Na<sub>5</sub>AuO<sub>4</sub> [C2/m], at 300 K by r2SCAN meta-GGA => 50% quantile of the κ<sub>L</sub>-weighted phonon frequency distribution for a 100 nm grain size 71 1/cm, 90% quantile of the κ<sub>L</sub>-weighted phonon frequency distribution for a 100 nm grain size 220 1/cm
TiW3 [P4/mmm] by PBEsol + spin-orbit coupling => TCR at 300 K 0.38 % per K, electrical resistivity at 77 K 1.2 μΩ·cm, 300 K resistivity of a 8 nm line along the most conductive of the three axes 17 μΩ·cm, current-weighted electron mean free path at 300 K 8.1 nm, Drude lifetime τ<sub>D</sub> at T = 300 K 11 fs, electronic thermal conductivity κ<sub>e</sub> at 300 K estimated using the Wiedemann-Franz law 76 W/m·K